r²SCAN predicts that rhombohedral germanium telluride (space group R3m, No. 160) (polar rhombohedral structure, in uniaxial strain normal to (11-20), lateral lattice held) (remark: past the first instability in r2SCAN) has a length of the most stretched Ge–Te bond at 24% tensile strain of 3.837 Å, a length of the most stretched Ge–Te bond at 27% tensile strain of 3.915 Å and a length of the most stretched Ge–Te bond at 30% tensile strain of 4.000 Å.